First-principles data

At the r2SCAN+rVV10 level, the reaction [C6H6N]* + Mo(NtBu)2(NMe2)2 → NMe2* + [C6H6N]Mo(NtBu)2(NMe2)* (Mo(NtBu)2(NMe2)2 = bis(tert-butylimido)bis(dimethylamido)molybdenum) at a full inhibitor layer of aniline (bound by aniline → C6H6N* + ½ H2; 2.6 per nm²), less one molecule per cell, on bare (110) face of molybdenum (1.54 nm² periodic slab model) (remark: an unconfirmed saddle) shows a transition-state Mo···N separation, minimum of 4 reacting pairs of 2.15 Å and a reacting Mo-N distance at the transition state, longest of 4 of 3.07 Å.